| Formula | Case | Method | Remark | Result |
|---|---|---|---|---|
| SiO₂/Si₀.₅Ge₀.₅(001) strained to Si | Si atom (bonded to 2 O at 1.64 to 1.65 Å and 2 Si at 2.31 to 2.33 Å; 0.9 Å into the Si0.5Ge0.5 from the interface) in a stack | HSE06 ΔSCF | atoms' shifts narrowly missed their lab check; one small model of the interface; the alloy is an ordered stand-in; the frozen core made Si's shifts 12% too large in test molecules | silicon 2p binding energy minus its average over the interior of the Si₀.₅Ge₀.₅ 1.65 eV |
| the reaction CoI* → Co* + I* on Co/Si-terminated CoSi(100) | - | rev-vdW-DF2 | this method missed its lab check | forward activation barrier from the adsorbed reactant 0.83 eV |
| the reaction SiClF* → SiF* + Cl* on Si-terminated Mo5Si3(110) | - | harmonic transition-state theory on r2SCAN+rVV10//rev-vdW-DF2 | the same calculation in rev-vdW-DF2 missed its lab check on barriers | log10(kf/s⁻¹) at 200 °C 2.7; log10(kf/s⁻¹) at 300 °C 4.4; log10(kf/s⁻¹) at 400 °C 5.6; log10 of the site-normalized backward rate constant in s⁻¹ at unit coverages, 300 °C 2.4 |
| reaction Rh(chd)* → Rh(cyclo[CH2CHCHCHCHCH])* + H* on Rh(111) | chd: 1,3-cyclohexadiene | harmonic transition-state theory on RPBE//rev-vdW-DF2 | - | log10(kf/s⁻¹) at 200 °C 1.8; log10(kf/s⁻¹) at 300 °C 3.5; log10(kf/s⁻¹) at 400 °C 4.8; log10 of the site-normalized backward rate constant in s⁻¹ at unit coverages, 300 °C 5.8 |